Calculated properties

## SnGaLi in #69
DFT (PBEsol) results
intrinsic resistivity at 300 K: 30.3 μΩ·cm

## IBrCl₂ in #8
r²SCAN+D3(BJ) results
remark: doubtful: this method may have relaxed the cell to another structure than the given one
calculated band-gap energy: 1.71 eV

## GaSbO₄ (gallium antimonate) in #14
DFT (r2SCAN) results
mean atomic volume: 10.8 Å³ per atom

## Au₃AsSe₄ in #215
hybrid DFT (HSE06) results
calculated band-gap energy: 0.00 eV

## Al₃In₃Sb₂As₄ in #156
hybrid DFT (HSE06) results
mean atomic volume: 27.8 Å³ per atom

## MgN₆ (magnesium azide) in #70
DFT (PBEsol) results
maximum phonon frequency at Γ (simulation cell): 2248 cm⁻¹

## MoWTaTi in #6
hybrid DFT (HSE06) results
DOS within ~0.2 eV of E_F: 0.751 states/eV per atom
Fermi-surface average of v_F: 4.668 10⁵ m/s

## CdNa₂Se₂ in #156
DFT (r2SCAN) results
electron band mass: 0.14 mₑ

## Al₂GaScN₄ in #65, +1.2% [100] uniaxial strain
HSE06+BSE results
refractive index at λ = 589 nm from the Bethe–Salpeter equation: 2.564

## InZn₂Nb₃ in #123, at the lattice parameters of Hf₃Zn₂In
DFT-LDA results
calculated band-gap energy: 0.00 eV

## LiIn3P2Se2 in P-4m2
MACE-MPA-0 (machine-learned potential) results
C44: 24.63 GPa
Poisson's ratio (Voigt–Reuss–Hill average): 0.296
v_L (polycrystal): 3.900 km/s
speed of sound (shear waves, polycrystal): 2.101 km/s
elastic-constant Debye temperature T_D: 233.4 K

## SnZr₂S₆ in #12
DFT-LDA results
mean atomic volume: 21.2 Å³ per atom

## PtBaSi₃ in #107
DFT (r2SCAN) results
remark: without LO-TO splitting
ω_max(Γ): 335 cm⁻¹

## Cd3Cu3S2Se4 in P-3m1
DFT (r2SCAN) results
E_form: -0.38 eV per atom

## TiCoNiAl in Pmmm
PBEsol+DMFT results
largest persistent d-electron local moment in the paramagnet: 0.205 Bohr magnetons
largest unscreened (instantaneous) d-shell local moment: 1.612 Bohr magnetons
mass enhancement factor: 1.318

## AlCo₃ in #139
HSEsol results
DOS within ~0.4 eV of E_F: 0.344 states/eV per atom
spin polarisation in the vicinity of the Fermi level: -32.19 %
maximum local spin moment: 2.284 Bohr magnetons